BaRuV2O8 [P-3] was studied in r²SCAN, where its theoretical min. direct gap equals 0.56 eV.
Within HSE, Sr3HgBr8 [R-3m] is found to have a theoretical min. direct gap of 2.78 eV, a theoretical fundamental gap including spin–orbit effects of 2.70 eV and a theoretical minimum direct band gap with spin-orbit coupling of 2.70 eV.